- monoclinic Sc₄In₅Ga₂ [P2/m]: r2SCAN Ga 4s orbital occupancy per atom 1.1, Ga 4s-band center vs. EF (occupied states) -6.76 eV, Ga 4p orbital occupancy per atom 2.4, Ga 4p-band center vs. EF (occupied states) -3.03 eV
- NaTa3N5 [Cmcm]: r2SCAN Ta 5d orbital occupancy per atom 2.7, Ta 5d-band center vs. EF (occupied states) -5.68 eV, N 2p orbital occupancy per atom 4.2, N 2p-band center vs. EF (occupied states) -5.05 eV
- monoclinic Sc₂AgAuSn₂ [Pm]: r2SCAN Sn 5s orbital occupancy per atom 1.5, Sn 5s-band center vs. EF (occupied states) -7.84 eV, Sn 5p orbital occupancy per atom 3.4, Sn 5p-band center vs. EF (occupied states) -2.74 eV
- cubic Rb₂SrPuO₆ [Fm-3m]: r2SCAN O 2p orbital occupancy per atom 4.7, centre of gravity of the occupied O 2p states with respect to the top of the valence band -1.66 eV
- tetragonal ZrNiRhZn [I-4m2]: r2SCAN Zn 3d orbital occupancy per atom 9.9, Zn 3d-band center vs. EF (occupied states) -7.35 eV
- hexagonal Ti₅AlSn₃ [P6₃/mcm]: r2SCAN Sn 5p orbital occupancy per atom 3.1, Sn 5p-band center vs. EF (occupied states) -2.95 eV
- orthorhombic Rh₅IrGa₆ [Immm]: r2SCAN Rh 4d orbital occupancy per atom 8.4, Rh 4d-band center vs. EF (occupied states) -3.30 eV, Ir 5d orbital occupancy per atom 8.1, Ir 5d-band center vs. EF (occupied states) -3.59 eV, Ga 4s orbital occupancy per atom 1.0, Ga 4s-band center vs. EF (occupied states) -8.40 eV
- KPuSnCl6 [P42nm]: r2SCAN+U K 3p orbital occupancy per atom 6.0, centre of gravity of the occupied K 3p states with respect to the top of the valence band -12.50 eV, Pu 6d orbital occupancy per atom 1.7, Pu 5f orbital occupancy per atom 5.2, centre of gravity of the occupied Pu 5f states with respect to the top of the valence band -0.59 eV, Sn 5s orbital occupancy per atom 1.9